Calculated properties

## HgPH3 [P21/m], sheet, 2 layers
vdW-DF-cx results
EA: 2.96 eV

## Cd3Hg2Te5 [Cm], neutral Hg vacancy (site 1 of 2), 30-atom cell
BLYP+D3(BJ) results
calculated largest E_g near the Fermi energy: 0.386 eV
calculated E_gap (HOMO-LUMO): 0.000 eV

## NbMoCo₄ [R-3m], neutral cobalt monovacancy (V(Co)) (site 1 of 3), 36-atom host supercell
HSE06 hybrid DFT results
electronic density of states near the Fermi level (within about 0.4 eV): 0.518 states/eV per atom
electron spin polarization in an energy window around E_F: 6.91 %
net spin magnetization integrated over the cell: 47.9 Bohr magnetons
largest single-site spin moment (m_max): 2.133 Bohr magnetons

## Hf₂Ti₃MoSi₄ [Pm]
DFT (PBEsol) results
electronic density of states near the Fermi level (within about 0.4 eV): 0.508 states/eV per atom
mixing energy relative to Hf₅MoSi₄ and Ti₅MoSi₄ in the P4/m structure: 33.28 meV per atom

## Ba2VS4 [I4/mmm]
MACE-MPA-0 (machine-learned potential) results
wavenumber of the lowest-lying optical phonon at the Brillouin zone centre (negative if imaginary): -99.15 cm⁻¹

## LiIn2BiS2 [I-4m2]
r2SCAN meta-GGA results
unit-cell parameter a: 4.366 Å
c: 17.19 Å
mass per unit volume: 5.166 g/cm3
average nearest-neighbor distance: 2.558 Å
average distance from S to its 4 nearest neighbors: 2.512 Å

## VMoN₂ [Pmm2]
PET-OMAD-S (machine-learned potential) results
volume: 9.1 A^3/atom

## Pb₅CdSe₆ [C2/m], (010)-oriented surface, 12.8 Å thick film
r2SCAN meta-GGA results
surface energy σ: 0.34 J/m2

## InGa4P4As [Cm], (010) surface, 7.9 Å film
HISS+SOC results
calculated band gap: 2.12 eV

## Ru₂PtAl₃ [Cmmm]
DFT (PBEsol) results
electronic density of states near the Fermi level (within about 0.4 eV): 0.368 states/eV per atom

## Y₃Ni₂AuIn₃ [P-62m], (10-10)-oriented surface, 13.0 Å thick film
r2SCAN meta-GGA results
average nearest-neighbor distance: 2.767 Å
film thickness measured between the outermost atomic centers: 11.55 Å
shortest interatomic distance: 2.634 Å

## Zn₄As₂Se [Cmcm], germanium substitutional on arsenic (Ge(As)) (6-fold site), 1 out of 8
r2SCAN meta-GGA results
unit-cell parameter a: 6.636 Å
b: 11.24 Å
c: 7.937 Å
mean distance between the dopant and its 6 nearest neighbours: 2.484 Å
lattice volume change on a per-atom basis: -0.180 %

## Hf₂VPd₉ [P4/mmm], neutral palladium-on-hafnium antisite defect (Pd(Hf)), 24-atom host supercell
DFT (PBEsol) results
electronic density of states near the Fermi level (within about 0.4 eV): 0.598 states/eV per atom
electron spin polarization in an energy window around E_F: 27.21 %
net spin magnetization integrated over the cell: 1.179 Bohr magnetons
largest single-site spin moment (m_max): 0.873 Bohr magnetons

## PdZrAs₂ [P4/nmm], (100)-oriented surface, 9.7 Å thick film
DFT (PBEsol) results
surface energy σ: 1.41 J/m2

## HfTiMo₂W₂O₁₈ [I4mm]
HISS results
remark: doubtful
net magnetic moment μ: 0.17 μ_B/atom

## hexagonal lithium peroxide, arsenic substitutional on oxygen (As(O)), dopant: As, 25%
HSE06 hybrid DFT results
calculated E_gap (HOMO-LUMO): 0.000 eV
net spin magnetization integrated over the cell: 0.920 Bohr magnetons
largest single-site spin moment (m_max): 0.448 Bohr magnetons

## Ca3Cu4 [R-3]
r2SCAN meta-GGA results
electronic density of states near the Fermi level (within about 0.4 eV): 0.447 states/eV per atom

## WMoPt₂ [P4/mmm], neutral molybdenum monovacancy (V(Mo)), vs. pure elements, 32 atoms/cell
r2SCAN meta-GGA results
formation enthalpy: 1.63 eV

## RbLiCrO₄ [P31c], chlorine substitutional on oxygen (Cl(O)) (5-fold site), 1 out of 24
DFT (PBEsol) results
net spin magnetization integrated over the cell: 1 Bohr magnetons
largest single-site spin moment (m_max): 0.679 Bohr magnetons

## Mg₈SeTe₇ [Pmm2]
B3LYP results
VRH shear modulus G: 15.49 GPa
Young's modulus (Voigt–Reuss–Hill average): 40.60 GPa
VRH Poisson's ratio: 0.310
polycrystalline longitudinal sound velocity: 3.956 km/s
transverse wave speed c_T in a polycrystalline solid: 2.076 km/s
θ_D from elastic constants: 214.1 K

## Hf₂Sb [I4/mmm], (001)-oriented surface, 4.7 Å thick film
HLE17 results
vacuum work function: 3.84 eV

## WPt₅Cu₄ [P4/mmm]
HSE06 hybrid DFT results
remark: doubtful: it includes the strain energy of another functional's geometry
formation energy from the elements: -0.23 eV per atom

## Ta₄W₃ [Cm]
EAM (force field) results
remark: without LO-TO splitting
highest optical phonon frequency at Γ: 189 cm⁻¹

## Co₂PdNi₆ [C2/m], (001)-oriented surface, 21.3 Å thick film
DFT (PBEsol) results
electronic density of states near the Fermi level (within about 0.2 eV): 1.315 states/eV per atom
electron spin polarization in an energy window around E_F: -76.34 %
largest single-site spin moment (m_max): 1.845 Bohr magnetons

## gadolinium niobate (GdNbO₄) [C2/c], ruthenium substitutional on niobium (Ru(Nb)), 1 out of 4
DFT (PBEsol) results
remark: doubtful: a missing or small moment may come from starting with too little spin, or none
mean distance between the dopant and its 4 nearest neighbours: 1.865 Å

## Ti₂V₂Ir [I4/mmm], (110)-oriented surface, 8.6 Å thick film
SevenNet-l3i5 (machine-learned potential) results
surface energy σ: 1.70 J/m2

## LaYPd₅Ga₂ [P4/mmm], silicon substitutional on gallium (Si(Ga)), 1 out of 8
DFT (PBEsol) results
electronic density of states near the Fermi level (within about 0.4 eV): 0.493 states/eV per atom

## PdSnSe₄ [P2/m], atomically thin sheet, 1 monolayer
r2SCAN+D3(BJ) results
ionization potential: 5.90 eV

## CaTi2O4 [Cmcm], Cr substituting for Ca, 1 in 6
HSE06 hybrid DFT results
remark: doubtful: the cells may be in different spin or electronic states, so their differences needn't come from the stated change
electronic density of states near the Fermi level (within about 0.4 eV): 0.047 states/eV per atom

## NiCu₄ [I4/m], (110)-oriented surface, 7.9 Å thick film
DFT (PBEsol) results
electronic density of states near the Fermi level (within about 0.2 eV): 0.500 states/eV per atom

## SrSnS₂ [P2₁/m], (010)-oriented surface, 4.1 Å thick film
r2SCAN meta-GGA results
ionization potential: 4.59 eV

## Pd₂Ni [I4/mmm], (001)-oriented surface, 10.9 Å thick film
WC results
electronic density of states near the Fermi level (within about 0.2 eV): 1.483 states/eV per atom
electron spin polarization in an energy window around E_F: -67.63 %
largest single-site spin moment (m_max): 0.900 Bohr magnetons